{"compound": "rock-salt RbCl", "space_group": "Fm-3m", "method": "HSE06 hybrid DFT", "formation enthalpy [eV/atom]": -2.06, "experimental value": "formation enthalpy -430.4 kJ/mol (rock-salt, 298 K)"}
{"compound": "CoF2", "space_group": "P42/mnm", "method": "r2SCAN meta-GGA", "cohesive energy (E_c) [eV/atom]": 4.39, "experimental value": "cohesive energy 4.37 eV per atom (heats of formation)"}